Calculated properties

CHC(C)C(CH3)CO(ads) → CCC(CH3)CO(ads) + CH(ads) on Ru(10-15); r2SCAN+rVV10//rev-vdW-DF2 (remark: not checked against measurements); reaction energy (each species adsorbed separately) -0.46 eV
(101) face of low cristobalite (SiO2) bearing 4.9 F atoms per nm², etch step (*O)SiF3 + HF(g) + HF(g) → *OH + HF(g) + SiF4(g) (HF breaking the last Si-O back bond, with a second HF as the proton's relay; once the site has reacted with 2 HF), supercell cross-section 1.63 nm²; HSE06-D3(BJ)//r2SCAN+rVV10 (remark: not checked against measurements); reaction energy (from the separated reactants to the separated products) -0.02 eV; reaction energy (from the separated reactants to the separated products, at the best site found) -0.16 eV; reaction energy (from the separated reactants to the adsorbed products, before desorption) -0.63 eV; desorption energy of both gaseous products 0.61 eV
elementary step N2* → 2N* on the Cu(111) surface; rev-vdW-DF2 (remark: not checked against measurements); reaction energy (each species adsorbed separately) 2.64 eV
otherwise chlorine-terminated Ge(001) 2x1 surface, reaction GaCl3(g) → GaCl2* + Cl* (dissociative adsorption) at the two atoms of one dimer (bare Ge and bare Ge), periodic surface cell, 2.56 nm²; HSE06-D3(BJ)//r2SCAN+rVV10 with a ωB97M-V cluster correction (remark: not checked against measurements); reaction energy (from the separated reactants to the product) -1.81 eV
CuCl(110) surface, ligand transfer Cl* + Hacac → acac* + HCl, which hands acac to a top Cu atom (originally bonded to 3 Cl), 1.60 nm^2 surface supercell; r2SCAN+rVV10 (remark: not checked against measurements; the product has a lower form; the whole slab distorted, so it may not be the real surface); reaction energy (from the separated reactants to the separated products) 1.06 eV; desorption energy of the gaseous product 0.46 eV
loss of the acac ligand from Al(acac)(CH3)2* yielding Al(CH3)2* + acac* on the Al/Sc termination of Al3Sc(111), acac: acetylacetonate; r2SCAN+rVV10//rev-vdW-DF2 (remark: this method puts whole depositions too far uphill); reaction energy (each species adsorbed separately) 0.07 eV
SiOC(CF3)(CHC(CF3)(O))* → hfac* + Si* on the Rh(211) surface, hfac: hexafluoroacetylacetonate; rev-vdW-DF2 (remark: not checked against measurements); reaction energy (each species adsorbed separately) 0.31 eV
HCHO* → CH2* + O* on W(110); rev-vdW-DF2 (remark: not checked against measurements); reaction energy (each species adsorbed separately) -1.69 eV
clean Mo(110), reaction MoCl5 → MoCl4* + Cl* at a full inhibitor layer of C6H6 (bound by C6H6 → C6H5* + ½ H2; 2.6 per nm²), less one molecule per cell,, simulation cell cross-section 1.54 nm²; rev-vdW-DF2//r2SCAN+rVV10 (remark: not checked against measurements); reaction energy (from the separated reactants to the adsorbed products) -5.83 eV
Re(0001) with 1.0 F per nm² on its terrace, etch step *ReF4 + *F → ReF5(g) (the Re is an adatom, and takes F from the terrace), 1.05 nm² cell; RPBE//r2SCAN+rVV10 (remark: not checked against measurements); reaction energy (to the adsorbed products, before desorption) 0.68 eV; reaction energy (to the adsorbed product in its lowest form found) 0.34 eV
breakdown of Al(CH2CHCH2)(C2H5)2 already adsorbed on Al/Rh-terminated RhAl(110) into Al(C2H5)2* and CH2CHCH2*; RPBE//rev-vdW-DF2 (remark: this method puts whole depositions too far uphill); reaction energy (each species adsorbed separately) -0.54 eV
CH2CHCHC* → CHCHCHC* + H* on Ir(211); RPBE//rev-vdW-DF2 (remark: not checked against measurements); reaction energy (each species adsorbed separately) -0.28 eV
(2×1)-reconstructed Si(100) surface with each dimer atom capped by a single F, etch step (*Si)2(*SiF)CF + F2(g) → (*Si)(*SiF)CF2 + *SiF (F2 breaking the C-Si back bond; C in place of the reacting Si atom), supercell cross-section 1.18 nm²; RPBE//r2SCAN+rVV10 (remark: not checked against measurements); reaction energy (from the separated reactants to the product) -4.51 eV
I atom transfer from adsorbed SiI2CH3 to the Si-terminated NbSi2(10-12) surface, leaving SiICH3*; RPBE//rev-vdW-DF2 (remark: not checked against measurements); reaction energy (each species adsorbed separately) -0.44 eV
clean Si(001)-(2×1) apart from the reaction site, reaction Cl* + H* → HCl(g) (recombinative desorption) at facing atoms of two dimer rows (Si-Cl and Ge-H), periodic surface cell, 2.36 nm²; RPBE//r2SCAN+rVV10 (remark: not checked against measurements; a state with two lone dangling bonds may have a lower, spin-polarized form); reaction energy (to the separated products) 1.43 eV; reaction energy (to the adsorbed products, before desorption) 1.43 eV; desorption energy of the gaseous product 0.00 eV
a-SiCN:H (39 at.% H, Si36N22C28H54), reaction Si-H + HCl → Si-Cl + H2 of one molecule with one Si-H bond, a single 1.49 Å bond taken as typical, Si under attack has 2 Si–H and 2 Si–C bonds, leaving H is bonded to 1 Si; r2SCAN+rVV10 (remark: this method missed its lab check on reaction energies; the glass is a bond-switching model); reaction energy (from the free gas and the empty glass, with the by-product removed to the gas, negative if favourable) -0.96 eV